{"compound": "NbTaSi2C4", "space_group": "P3m1", "system": "-2.4% uniaxial strain along [11-20], other dimensions held", "method": "HSE", "computed band gap [eV]": 0.00}